Computed values

| formula | space group | method | result |
|---|---|---|---|
| RbGd$_{2}$CuS$_{4}$ | Cmcm | DFT-r2SCAN | square root of the a-axis mean-square displacement of Cu at 298 K 0.117 Å; rms displacement of Cu along the b axis at 298 K 0.115 Å; √⟨u_c²⟩ of Cu at 298 K 0.101 Å; square root of the a-axis mean-square displacement of S at 298 K 0.086 Å; rms displacement of S along the b axis at 298 K 0.094 Å; √⟨u_c²⟩ of S at 298 K 0.097 Å |
| Ba5(PO4)3Br | P63/m | DFT-r2SCAN | √⟨u_c²⟩ of Ba at 298 K 0.086 Å; Ba RMS displacement ⊥ c at 298 K 0.099 Å; √⟨u_c²⟩ of P at 298 K 0.081 Å; P RMS displacement ⊥ c at 298 K 0.083 Å; √⟨u_c²⟩ of O at 298 K 0.113 Å; O RMS displacement ⊥ c at 298 K 0.121 Å |
| BaMnGaF$_{7}$ | C2/c | r²SCAN+U | square root of the a-axis mean-square displacement of Ba at 298 K 0.099 Å; rms displacement of Ba along the b axis at 298 K 0.100 Å; √⟨u_c²⟩ of Ba at 298 K 0.104 Å; square root of the a-axis mean-square displacement of Mn at 298 K 0.123 Å; rms displacement of Mn along the b axis at 298 K 0.096 Å; √⟨u_c²⟩ of Mn at 298 K 0.091 Å |
| InSbS | C2/m | r²SCAN+rVV10 | square root of the a-axis mean-square displacement of S at 298 K 0.143 Å; rms displacement of S along the b axis at 298 K 0.117 Å; √⟨u_c²⟩ of S at 298 K 0.141 Å |
| Sr$_{3}$V$_{2}$O$_{6}$ | P-1 | r²SCAN+U | square root of the a-axis mean-square displacement of O at 298 K 0.085 Å; rms displacement of O along the b axis at 298 K 0.091 Å; √⟨u_c²⟩ of O at 298 K 0.089 Å |
| BaMnBiF | P4/nmm | r²SCAN+rVV10 | √⟨u_c²⟩ of F at 298 K 0.123 Å; F RMS displacement ⊥ c at 298 K 0.112 Å |
| CaZnGeO$_{4}$ | Cmcm | DFT-r2SCAN | square root of the a-axis mean-square displacement of Ca at 298 K 0.083 Å; rms displacement of Ca along the b axis at 298 K 0.085 Å; √⟨u_c²⟩ of Ca at 298 K 0.075 Å; square root of the a-axis mean-square displacement of Zn at 298 K 0.111 Å; rms displacement of Zn along the b axis at 298 K 0.081 Å; √⟨u_c²⟩ of Zn at 298 K 0.089 Å |
| tetragonal CsPb$_{2}$Cl$_{5}$ | - | r²SCAN+rVV10 | √⟨u_c²⟩ of Cs at 298 K 0.140 Å; Cs RMS displacement ⊥ c at 298 K 0.157 Å; √⟨u_c²⟩ of Pb at 298 K 0.170 Å; Pb RMS displacement ⊥ c at 298 K 0.136 Å; √⟨u_c²⟩ of Cl at 298 K 0.155 Å; Cl RMS displacement ⊥ c at 298 K 0.143 Å |
| Sr$_{2}$CoSi$_{2}$O$_{7}$ | P-42$_{1}$m | r²SCAN+U | √⟨u_c²⟩ of O at 298 K 0.088 Å; O RMS displacement ⊥ c at 298 K 0.102 Å |
| Cs$_{3}$(B$_{12}$H$_{12}$)Cl | R-3m | DFT-r2SCAN | √⟨u_c²⟩ of Cs at 298 K 0.175 Å; Cs RMS displacement ⊥ c at 298 K 0.163 Å; √⟨u_c²⟩ of B at 298 K 0.138 Å; B RMS displacement ⊥ c at 298 K 0.131 Å; √⟨u_c²⟩ of H at 298 K 0.198 Å; H RMS displacement ⊥ c at 298 K 0.188 Å |
| SrAl$_{4}$Sb$_{2}$O$_{12}$ | I4/m | DFT-r2SCAN | √⟨u_c²⟩ of O at 298 K 0.062 Å; O RMS displacement ⊥ c at 298 K 0.071 Å |
| Ca$_{2}$ZnMoO$_{6}$ | P2$_{1}$/c | DFT-r2SCAN | square root of the a-axis mean-square displacement of Ca at 298 K 0.088 Å; rms displacement of Ca along the b axis at 298 K 0.083 Å; √⟨u_c²⟩ of Ca at 298 K 0.090 Å; square root of the a-axis mean-square displacement of Zn at 298 K 0.083 Å; rms displacement of Zn along the b axis at 298 K 0.080 Å; √⟨u_c²⟩ of Zn at 298 K 0.076 Å |
| Y$_{2}$RhSi$_{2}$ | C2/m | DFT-r2SCAN | square root of the a-axis mean-square displacement of Y at 298 K 0.073 Å; rms displacement of Y along the b axis at 298 K 0.074 Å; √⟨u_c²⟩ of Y at 298 K 0.072 Å; square root of the a-axis mean-square displacement of Rh at 298 K 0.069 Å; rms displacement of Rh along the b axis at 298 K 0.066 Å; √⟨u_c²⟩ of Rh at 298 K 0.071 Å |
| BaLa$_{2}$S$_{4}$ | Pnma | r²SCAN+rVV10 | square root of the a-axis mean-square displacement of Ba at 298 K 0.099 Å; rms displacement of Ba along the b axis at 298 K 0.093 Å; √⟨u_c²⟩ of Ba at 298 K 0.099 Å; square root of the a-axis mean-square displacement of La at 298 K 0.093 Å; rms displacement of La along the b axis at 298 K 0.081 Å; √⟨u_c²⟩ of La at 298 K 0.095 Å |
| chalcopyrite InGaSb$_{2}$ | - | r²SCAN+rVV10 | √⟨u_c²⟩ of In at 298 K 0.122 Å; In RMS displacement ⊥ c at 298 K 0.118 Å; √⟨u_c²⟩ of Ga at 298 K 0.111 Å; Ga RMS displacement ⊥ c at 298 K 0.114 Å; √⟨u_c²⟩ of Sb at 298 K 0.107 Å; Sb RMS displacement ⊥ c at 298 K 0.107 Å |
| C$_{10}$H$_{8}$CdN$_{2}$O$_{2}$S$_{2}$ | P2$_{1}$/c | r²SCAN+rVV10 | square root of the a-axis mean-square displacement of Cd at 298 K 0.133 Å; rms displacement of Cd along the b axis at 298 K 0.135 Å; √⟨u_c²⟩ of Cd at 298 K 0.153 Å; square root of the a-axis mean-square displacement of C at 298 K 0.143 Å; rms displacement of C along the b axis at 298 K 0.152 Å; √⟨u_c²⟩ of C at 298 K 0.139 Å |
| Sr$_{2}$CaS$_{3}$ | P-3m1 | r²SCAN+rVV10 | √⟨u_c²⟩ of Sr at 298 K 0.089 Å; Sr RMS displacement ⊥ c at 298 K 0.088 Å; √⟨u_c²⟩ of Ca at 298 K 0.090 Å; Ca RMS displacement ⊥ c at 298 K 0.094 Å; √⟨u_c²⟩ of S at 298 K 0.090 Å; S RMS displacement ⊥ c at 298 K 0.090 Å |
| BaO | P63/mmc | r²SCAN+rVV10 | √⟨u_c²⟩ of Ba at 298 K 0.095 Å; Ba RMS displacement ⊥ c at 298 K 0.118 Å; √⟨u_c²⟩ of O at 298 K 0.119 Å; O RMS displacement ⊥ c at 298 K 0.137 Å |
| Cu3VTeS3 | R3m | DFT-r2SCAN | √⟨u_c²⟩ of S at 298 K 0.097 Å; S RMS displacement ⊥ c at 298 K 0.094 Å |
| Al$_{4}$CON$_{2}$ | I-42m | DFT-r2SCAN | √⟨u_c²⟩ of Al at 298 K 0.059 Å; Al RMS displacement ⊥ c at 298 K 0.059 Å; √⟨u_c²⟩ of C at 298 K 0.060 Å; C RMS displacement ⊥ c at 298 K 0.064 Å; √⟨u_c²⟩ of O at 298 K 0.065 Å; O RMS displacement ⊥ c at 298 K 0.063 Å |
| Na$_{6}$CeO$_{5}$ | I4mm | DFT-r2SCAN | √⟨u_c²⟩ of Na at 298 K 0.117 Å; Na RMS displacement ⊥ c at 298 K 0.114 Å; √⟨u_c²⟩ of Ce at 298 K 0.088 Å; Ce RMS displacement ⊥ c at 298 K 0.071 Å; √⟨u_c²⟩ of O at 298 K 0.111 Å; O RMS displacement ⊥ c at 298 K 0.108 Å |
| Mg14ZnFeO16 | P4/mmm | r²SCAN+U | √⟨u_c²⟩ of O at 298 K 0.064 Å; O RMS displacement ⊥ c at 298 K 0.064 Å |
| Al$_{2}$SiS | I-42d | DFT-r2SCAN | √⟨u_c²⟩ of Al at 298 K 0.099 Å; Al RMS displacement ⊥ c at 298 K 0.098 Å; √⟨u_c²⟩ of Si at 298 K 0.095 Å; Si RMS displacement ⊥ c at 298 K 0.094 Å; √⟨u_c²⟩ of S at 298 K 0.091 Å; S RMS displacement ⊥ c at 298 K 0.088 Å |
| Sr$_{3}$GeO$_{5}$ | P4/ncc | DFT-r2SCAN | √⟨u_c²⟩ of Sr at 298 K 0.090 Å; Sr RMS displacement ⊥ c at 298 K 0.093 Å; √⟨u_c²⟩ of Ge at 298 K 0.064 Å; Ge RMS displacement ⊥ c at 298 K 0.076 Å; √⟨u_c²⟩ of O at 298 K 0.103 Å; O RMS displacement ⊥ c at 298 K 0.108 Å |